Calculated properties

Task: estimate the r²SCAN+D3(BJ) result for trigonal Sn2HfS5Se (P3m1, trigonal).
Answer: elastic constant C13 10.01 GPa, elastic constant C33 30.72 GPa, elastic constant C44 9.57 GPa and Poisson's ratio (Hill average) 0.229

Q: What does HISS+SOC give for tetragonal ZnAuAgSiSe4 (I-4, tetragonal)?
A: The elastic constant C13 is 55.25 GPa, the elastic constant C33 is 91.15 GPa, the elastic constant C44 is 22.38 GPa, the Poisson's ratio (Hill average) is 0.358, the longitudinal speed of sound in a polycrystal is 3.818 km/s and the transverse speed of sound in a polycrystal is 1.793 km/s.

Task: estimate the r²SCAN result for VMo2 (I4/mmm).
Answer: elastic constant C13 151.6 GPa, elastic constant C33 446.3 GPa, elastic constant C44 78.25 GPa, Poisson's ratio (Hill average) 0.319, longitudinal speed of sound in a polycrystal 6.519 km/s and transverse speed of sound in a polycrystal 3.358 km/s

Q: What does GGA-PBEsol give for tetragonal CuAu2Si (P4/mmm, tetragonal)?
A: The elastic constant C13 is 138.4 GPa, the elastic constant C33 is 221.0 GPa, the elastic constant C44 is 30.23 GPa, the Drude plasma energy (mean over directions) is 7.218 eV, the Drude plasma energy (in the basal plane) is 7.285 eV and the Drude plasma energy (along c) is 7.080 eV.

Task: estimate the SG4 result for hexagonal ScFrS2 (P63/mmc, hexagonal).
Answer: elastic constant C13 27.16 GPa, elastic constant C33 111.3 GPa, elastic constant C44 28.74 GPa, Poisson's ratio (Hill average) 0.248, longitudinal speed of sound in a polycrystal 4.103 km/s and transverse speed of sound in a polycrystal 2.373 km/s

Q: What does GGA-PBEsol give for trigonal Zn5Ca3O8 (P3m1, trigonal)?
A: The elastic constant C13 is 86.64 GPa, the elastic constant C33 is 156.1 GPa, the elastic constant C44 is 14.26 GPa, the Poisson's ratio (Hill average) is 0.400, the longitudinal speed of sound in a polycrystal is 5.654 km/s and the transverse speed of sound in a polycrystal is 2.309 km/s.

Task: estimate the GGA-PBEsol result for tetragonal Ni8Nb (I4/mmm, tetragonal).
Answer: elastic constant C13 194.1 GPa, elastic constant C33 307.4 GPa, elastic constant C44 133.3 GPa, largest spin moment on one atom 0.150 μB, Poisson's ratio (Hill average) 0.321 and longitudinal speed of sound in a polycrystal 6.156 km/s

Q: What does DFT-LDA give for tetragonal AlGa2PAs2 (I-4m2, tetragonal)?
A: The elastic constant C13 is 59.83 GPa, the elastic constant C33 is 123.2 GPa, the elastic constant C44 is 58.03 GPa, the Poisson's ratio (Hill average) is 0.262, the Vickers hardness (empirical estimate) is 6.907 GPa and the longitudinal speed of sound in a polycrystal is 5.645 km/s.

Q: What does GGA-PBEsol give for trigonal SrLi2Se2 (P-3m1, trigonal)?
A: The elastic constant C13 is 24.21 GPa, the elastic constant C33 is 77.64 GPa, the elastic constant C44 is 29.55 GPa, the Poisson's ratio (Hill average) is 0.224, the longitudinal speed of sound in a polycrystal is 4.468 km/s and the transverse speed of sound in a polycrystal is 2.667 km/s.

Q: What does GGA-PBEsol give for trigonal SnZr2Pb3O9 (P3m1, trigonal)?
A: The elastic constant C13 is 82.91 GPa, the elastic constant C33 is 193.8 GPa, the elastic constant C44 is 39.16 GPa, the Poisson's ratio (Hill average) is 0.321, the longitudinal speed of sound in a polycrystal is 4.971 km/s and the transverse speed of sound in a polycrystal is 2.553 km/s.

Q: What does GGA-PBEsol give for tetragonal RuNb3 (P4/mmm, tetragonal)?
A: The elastic constant C13 is 148.8 GPa, the elastic constant C33 is 355.1 GPa, the elastic constant C44 is 76.20 GPa, the Poisson's ratio (Hill average) is 0.349, the longitudinal speed of sound in a polycrystal is 5.783 km/s and the transverse speed of sound in a polycrystal is 2.787 km/s.

Task: estimate the GGA-PBEsol result for trigonal SnYRbBr6 (P312, trigonal).
Answer: elastic constant C13 7.94 GPa, elastic constant C33 7.98 GPa, elastic constant C44 4.79 GPa, Poisson's ratio (Hill average) 0.352, longitudinal speed of sound in a polycrystal 2.038 km/s and transverse speed of sound in a polycrystal 0.975 km/s

Task: estimate the GGA-PBEsol result for Mg2Cd3HgTe6 (P3m1).
Answer: elastic constant C13 26.79 GPa, elastic constant C33 62.79 GPa, elastic constant C44 11.31 GPa, Poisson's ratio (Hill average) 0.350, longitudinal speed of sound in a polycrystal 3.220 km/s and transverse speed of sound in a polycrystal 1.547 km/s

Task: estimate the vdW-DF3-opt2 result for trigonal MgCa2S3 (P-3m1, trigonal).
Answer: elastic constant C13 40.08 GPa, elastic constant C33 119.0 GPa, elastic constant C44 48.35 GPa, Poisson's ratio (Hill average) 0.232, longitudinal speed of sound in a polycrystal 6.802 km/s and transverse speed of sound in a polycrystal 4.018 km/s

Task: estimate the rVV10 result for trigonal VHfSe3Te (P3m1, trigonal).
Answer: elastic constant C13 20.96 GPa, elastic constant C33 46.76 GPa, elastic constant C44 14.49 GPa, largest spin moment on one atom 1.383 μB and Poisson's ratio (Hill average) 0.306

Task: estimate the GGA-PBEsol result for rhombohedral In2ScYN4 (R-3m, rhombohedral).
Answer: elastic constant C13 98.31 GPa, elastic constant C33 328.8 GPa, elastic constant C44 75.88 GPa, Poisson's ratio (Hill average) 0.278, longitudinal speed of sound in a polycrystal 6.704 km/s and transverse speed of sound in a polycrystal 3.719 km/s

Task: estimate the GGA-PBEsol result for rhombohedral AuNa3C4N4 (R3c, rhombohedral).
Answer: elastic constant C13 13.26 GPa, elastic constant C33 37.46 GPa, elastic constant C44 3.26 GPa, Poisson's ratio (Hill average) 0.379, longitudinal speed of sound in a polycrystal 3.017 km/s and transverse speed of sound in a polycrystal 1.330 km/s

Task: estimate the HISS result for tetragonal InAuPt2 (P4/mmm, tetragonal).
Answer: elastic constant C13 167.0 GPa, elastic constant C33 270.8 GPa, elastic constant C44 92.26 GPa, Poisson's ratio (Hill average) 0.335, longitudinal speed of sound in a polycrystal 4.075 km/s and transverse speed of sound in a polycrystal 2.028 km/s

Task: estimate the GGA-PBEsol result for SrLa2S2F4 (I4/mmm).
Answer: elastic constant C13 65.73 GPa, elastic constant C33 141.2 GPa, elastic constant C44 47.41 GPa, Poisson's ratio (Hill average) 0.284, longitudinal speed of sound in a polycrystal 5.405 km/s and transverse speed of sound in a polycrystal 2.970 km/s

Q: What does GGA-PBEsol give for Al4C2SSe (I-4)?
A: The elastic constant C13 is 86.81 GPa, the elastic constant C33 is 158.1 GPa, the elastic constant C44 is 90.43 GPa, the Poisson's ratio (Hill average) is 0.260, the longitudinal speed of sound in a polycrystal is 7.837 km/s and the transverse speed of sound in a polycrystal is 4.467 km/s.

Task: estimate the GGA-PBEsol result for Ba3Fe2PbSe9 (P-3m1).
Answer: elastic constant C13 33.02 GPa, elastic constant C33 42.34 GPa, elastic constant C44 7.42 GPa, largest spin moment on one atom 2.541 μB, Poisson's ratio (Hill average) 0.436 and longitudinal speed of sound in a polycrystal 2.852 km/s

Q: What does GGA-PBEsol give for tetragonal GaNiTi (I4mm, tetragonal)?
A: The elastic constant C13 is 137.6 GPa, the elastic constant C33 is 202.7 GPa, the elastic constant C44 is 93.09 GPa, the Drude plasma energy (mean over directions) is 3.953 eV, the Drude plasma energy (in the basal plane) is 3.699 eV and the Drude plasma energy (along c) is 4.416 eV.

Task: estimate the GGA-PBEsol result for HfPtAg (I4mm).
Answer: elastic constant C13 117.6 GPa, elastic constant C33 276.0 GPa, elastic constant C44 76.31 GPa and Poisson's ratio (Hill average) 0.330

Q: What does vdW-DF-cx give for Cu2ZnBr4 (I-42m)?
A: The elastic constant C13 is 22.41 GPa, the elastic constant C33 is 31.58 GPa, the elastic constant C44 is 11.61 GPa, the Poisson's ratio (Hill average) is 0.350, the longitudinal speed of sound in a polycrystal is 2.754 km/s and the transverse speed of sound in a polycrystal is 1.323 km/s.

Task: estimate the GGA-PBEsol result for Ag2CuPS4 (I-4).
Answer: elastic constant C13 65.87 GPa, elastic constant C33 85.35 GPa, elastic constant C44 14.37 GPa, Poisson's ratio (Hill average) 0.401, longitudinal speed of sound in a polycrystal 4.535 km/s and transverse speed of sound in a polycrystal 1.841 km/s

Task: estimate the HISS result for rhombohedral SrBaSe2O6 (R-3, rhombohedral).
Answer: elastic constant C13 39.55 GPa, elastic constant C33 44.60 GPa, elastic constant C44 21.66 GPa, Poisson's ratio (Hill average) 0.314, longitudinal speed of sound in a polycrystal 4.189 km/s and transverse speed of sound in a polycrystal 2.181 km/s

Task: estimate the SG4 result for LuRhH6 (R-3m).
Answer: elastic constant C13 53.38 GPa, elastic constant C33 141.8 GPa, elastic constant C44 40.79 GPa, Poisson's ratio (Hill average) 0.261, longitudinal speed of sound in a polycrystal 4.523 km/s and transverse speed of sound in a polycrystal 2.574 km/s

Q: What does GGA-PBEsol give for rhombohedral Cd2YSbO6 (R3, rhombohedral)?
A: The elastic constant C13 is 108.0 GPa, the elastic constant C33 is 184.9 GPa, the elastic constant C44 is 70.39 GPa, the Poisson's ratio (Hill average) is 0.315, the longitudinal speed of sound in a polycrystal is 5.987 km/s and the transverse speed of sound in a polycrystal is 3.109 km/s.

Q: What does GGA-PBEsol give for Ba2Ag (R-3m)?
A: The elastic constant C13 is 8.47 GPa, the elastic constant C33 is 11.47 GPa, the elastic constant C44 is 6.15 GPa, the Drude plasma energy (mean over directions) is 2.960 eV, the Drude plasma energy (in the basal plane) is 2.912 eV and the Drude plasma energy (along c) is 3.054 eV.

Q: What does GGA-PBEsol give for SrZnSbH (P3m1)?
A: The elastic constant C13 is 23.75 GPa, the elastic constant C33 is 60.78 GPa, the elastic constant C44 is 35.49 GPa, the Poisson's ratio (Hill average) is 0.214, the longitudinal speed of sound in a polycrystal is 4.102 km/s and the transverse speed of sound in a polycrystal is 2.475 km/s.

Q: What does HSE give for tetragonal CuRuNb2 (P4/mmm, tetragonal)?
A: The elastic constant C13 is 193.0 GPa, the elastic constant C33 is 292.8 GPa, the elastic constant C44 is 113.1 GPa, the Poisson's ratio (Hill average) is 0.367, the longitudinal speed of sound in a polycrystal is 5.554 km/s and the transverse speed of sound in a polycrystal is 2.549 km/s.

Q: What does GGA-PBEsol give for trigonal Zn3HgMg2Te6 (P3m1, trigonal)?
A: The elastic constant C13 is 27.71 GPa, the elastic constant C33 is 78.94 GPa, the elastic constant C44 is 13.14 GPa, the Poisson's ratio (Hill average) is 0.331, the longitudinal speed of sound in a polycrystal is 3.446 km/s and the transverse speed of sound in a polycrystal is 1.731 km/s.